First-principles data

Calculations on the (Hᵢ + Ga_Si) complex in zinc-blende Si₀.₅Ge₀.₅ (F4̄3m) (an ordered alloy, charge -1, spin 1/2, about Cs symmetry, nucleus: Ge with 4 Si at 2.39 to 2.40 Å, 5.81 Å from the atom with the most spin) with r²SCAN on HSE06 geometries (remark: this charge is never the stable one; probably depends on the cell's size; the isotropic part lacks core polarization) yield an a_iso(⁷³Ge) of -17.6 MHz and a ⁷³Ge axial hyperfine parameter b (defined by A∥ = a + 2b) of -0.21 MHz.
With r²SCAN on HSE06 geometries, we obtain for the point defect Fe_Ge in argutite (GeO₂) (charge -1, spin 5/2, about D2h symmetry, nucleus: Ge with 6 O at 1.83 to 1.92 Å, 3.44 Å from the atom with the most spin, mean of 4 alike) (remark: the isotropic part lacks core polarization) an a_iso(⁷³Ge) of -0.97 MHz and a ⁷³Ge axial hyperfine parameter b (defined by A∥ = a + 2b) of -0.10 MHz.
With HSE06 hybrid DFT, we obtain for the (Oᵢ + N_Ge) complex in diamond-cubic Ge (at the measured lattice, charge 0, spin 1/2, about C1 symmetry, nucleus: Ge with 4 Ge at 2.44 to 2.45 Å, 2.45 Å from the atom with the most spin) (remark: rough, as it's sensitive to the k-mesh; the isotropic part lacks core polarization) an a_iso(⁷³Ge) of -2.82 MHz and a ⁷³Ge axial hyperfine parameter b (defined by A∥ = a + 2b) of -2.08 MHz.